Calculated properties

Task: estimate the WC result for As1 In1 Sc2 Y1 [P4/mmm].
Answer: density of states within about 0.2 eV of the Fermi energy 0.520 states/eV per atom

Q: What does PBEsol+DMFT give for Ga1 Li2 Mn1 Se4 [P2/m] (at the lattice parameters of Li$_2$ScMnSe$_4$)?
A: The largest long-lived d-shell local moment in the paramagnetic state is 4.042 Bohr magnetons and the max. instantaneous d moment is 4.152 Bohr magnetons.

Q: What does DFT (PBEsol) give for C3 Ga2 Sc5 [R-3m]?
A: The density of states within about 0.2 eV of the Fermi energy is 0.918 states/eV per atom.

Task: estimate the DFT-LDA result for Pb1 Te2 Zn1 [R-3m] (under 1.5 GPa pressure).
Answer: volume 26.2 A^3/atom